Calculated properties

Compound; Symmetry; Method; Result
C20H16ClNO; P-1; r2SCAN + SOC; "SOC-induced valence-band spin splitting 0.00 meV; valence-band spin-splitting constant 0.00 eV Å; conduction-band spin splitting 0.00 meV; spin-splitting coefficient αCB 0.00 eV Å"
C10H9ClN2O6; P-1; r2SCAN + SOC; "SOC-induced valence-band spin splitting 0.00 meV; valence-band spin-splitting constant 0.00 eV Å; conduction-band spin splitting 0.00 meV; spin-splitting coefficient αCB 0.00 eV Å"
BaY3F11; P-1; r2SCAN + SOC; "SOC-induced valence-band spin splitting 0.00 meV; valence-band spin-splitting constant 0.00 eV Å; conduction-band spin splitting 0.00 meV; spin-splitting coefficient αCB 0.00 eV Å"
Na2Y(CO3)2(OH); C2/c; r2SCAN + SOC; "SOC-induced valence-band spin splitting 0.00 meV; valence-band spin-splitting constant 0.00 eV Å; conduction-band spin splitting 0.00 meV; spin-splitting coefficient αCB 0.00 eV Å"
C13H14CdCl2N2; P2/c; r2SCAN + SOC; "SOC-induced valence-band spin splitting 0.00 meV; valence-band spin-splitting constant 0.00 eV Å; conduction-band spin splitting 0.00 meV; spin-splitting coefficient αCB 0.00 eV Å"
indium(III) sulfide (In2S3); C2/m; r2SCAN + SOC; "SOC-induced valence-band spin splitting 0.00 meV; valence-band spin-splitting constant 0.00 eV Å; conduction-band spin splitting 0.00 meV; spin-splitting coefficient αCB 0.00 eV Å"
NaCu2TaSe4; P-42m; r2SCAN + SOC; "SOC-induced valence-band spin splitting 0.00 meV; conduction-band spin splitting 12 meV; spin-splitting coefficient αCB 0.26 eV Å"
Rb6UMo4O18; C2/c; r2SCAN + SOC; "SOC-induced valence-band spin splitting 0.00 meV; valence-band spin-splitting constant 0.00 eV Å; conduction-band spin splitting 0.00 meV; spin-splitting coefficient αCB 0.00 eV Å"
Rb2Pd3Se4; Fddd; r2SCAN + SOC; "SOC-induced valence-band spin splitting 0.00 meV; valence-band spin-splitting constant 0.00 eV Å; conduction-band spin splitting 0.00 meV; spin-splitting coefficient αCB 0.00 eV Å"
C17H12F3NO2; P-1; r2SCAN + SOC; "SOC-induced valence-band spin splitting 0.00 meV; valence-band spin-splitting constant 0.00 eV Å; conduction-band spin splitting 0.00 meV; spin-splitting coefficient αCB 0.00 eV Å"
Cd2SbCl; I-42d; r2SCAN + SOC; "SOC-induced valence-band spin splitting 58 meV; conduction-band spin splitting 0.00 meV; spin-splitting coefficient αCB 0.10 eV Å"
CuSnF5; C2/c; r2SCAN + SOC; "SOC-induced valence-band spin splitting 0.00 meV; valence-band spin-splitting constant 0.00 eV Å; conduction-band spin splitting 0.00 meV; spin-splitting coefficient αCB 0.00 eV Å"
RbPN2; C2/c; r2SCAN + SOC; "SOC-induced valence-band spin splitting 0.00 meV; valence-band spin-splitting constant 0.00 eV Å; conduction-band spin splitting 0.00 meV; spin-splitting coefficient αCB 0.00 eV Å"
C13H18ClNO2S; P-1; r2SCAN + SOC; "SOC-induced valence-band spin splitting 0.00 meV; valence-band spin-splitting constant 0.00 eV Å; conduction-band spin splitting 0.00 meV; spin-splitting coefficient αCB 0.00 eV Å"
AlHI; P-1; r2SCAN + SOC; "SOC-induced valence-band spin splitting 0.00 meV; valence-band spin-splitting constant 0.00 eV Å; conduction-band spin splitting 0.00 meV; spin-splitting coefficient αCB 0.00 eV Å"
suolunite (Ca2Si2O5(OH)2·H2O); -; r2SCAN + SOC; "SOC-induced valence-band spin splitting 0.00 meV; conduction-band spin splitting 0.00 meV"
Fr2CdS2; Ibam; r2SCAN + SOC; "SOC-induced valence-band spin splitting 0.00 meV; valence-band spin-splitting constant 0.00 eV Å; conduction-band spin splitting 0.00 meV; spin-splitting coefficient αCB 0.00 eV Å"
C3H5N3S; P21/c; r2SCAN + SOC; "SOC-induced valence-band spin splitting 0.00 meV; valence-band spin-splitting constant 0.00 eV Å; conduction-band spin splitting 0.00 meV; spin-splitting coefficient αCB 0.00 eV Å"
K4SI2; I4/mmm; r2SCAN + SOC; "SOC-induced valence-band spin splitting 0.00 meV; valence-band spin-splitting constant 0.00 eV Å; conduction-band spin splitting 0.00 meV; spin-splitting coefficient αCB 0.00 eV Å"
NaCe2Ag3S6; C2/m; r2SCAN + SOC; "SOC-induced valence-band spin splitting 0.00 meV; valence-band spin-splitting constant 0.00 eV Å; conduction-band spin splitting 0.00 meV; spin-splitting coefficient αCB 0.00 eV Å"
NaPbIF2; Cmcm; r2SCAN + SOC; "SOC-induced valence-band spin splitting 0.00 meV; valence-band spin-splitting constant 0.00 eV Å; conduction-band spin splitting 0.00 meV; spin-splitting coefficient αCB 0.00 eV Å"
Al2TeSe4; I4/m; r2SCAN + SOC; "SOC-induced valence-band spin splitting 0.00 meV; valence-band spin-splitting constant 0.00 eV Å; conduction-band spin splitting 0.00 meV; spin-splitting coefficient αCB 0.00 eV Å"
TlSbF4; P21/c; r2SCAN + SOC; "SOC-induced valence-band spin splitting 0.00 meV; valence-band spin-splitting constant 0.00 eV Å; conduction-band spin splitting 0.00 meV; spin-splitting coefficient αCB 0.00 eV Å"
Sr2InGaO5; Cmc21; r2SCAN + SOC; "SOC-induced valence-band spin splitting 0.00 meV; conduction-band spin splitting 0.00 meV"
BaCaSe2; P4/nmm; r2SCAN + SOC; "SOC-induced valence-band spin splitting 0.00 meV; valence-band spin-splitting constant 0.00 eV Å; conduction-band spin splitting 0.00 meV; spin-splitting coefficient αCB 0.00 eV Å"
C2H4NaO6P; P2/c; r2SCAN + SOC; "SOC-induced valence-band spin splitting 0.00 meV; valence-band spin-splitting constant 0.00 eV Å; conduction-band spin splitting 0.00 meV; spin-splitting coefficient αCB 0.00 eV Å"
Rb2KTlI4; P2/m; r2SCAN + SOC; "SOC-induced valence-band spin splitting 0.00 meV; valence-band spin-splitting constant 0.00 eV Å; conduction-band spin splitting 0.00 meV; spin-splitting coefficient αCB 0.00 eV Å"
PS2; P21; r2SCAN + SOC; "SOC-induced valence-band spin splitting 5 meV; conduction-band spin splitting 0.00 meV"
AgSbS3; R-3; r2SCAN + SOC; "SOC-induced valence-band spin splitting 0.00 meV; valence-band spin-splitting constant 0.00 eV Å; conduction-band spin splitting 0.00 meV; spin-splitting coefficient αCB 0.00 eV Å"
Ba3CrO6; Cmc21; r2SCAN + SOC; "SOC-induced valence-band spin splitting 0.00 meV; conduction-band spin splitting 0.00 meV"
C6H3F3; C2/c; r2SCAN + SOC; "SOC-induced valence-band spin splitting 0.00 meV; valence-band spin-splitting constant 0.00 eV Å; conduction-band spin splitting 0.00 meV; spin-splitting coefficient αCB 0.00 eV Å"
Na5LuW4O16; I41/a; r2SCAN + SOC; "SOC-induced valence-band spin splitting 0.00 meV; valence-band spin-splitting constant 0.00 eV Å; conduction-band spin splitting 0.00 meV; spin-splitting coefficient αCB 0.00 eV Å"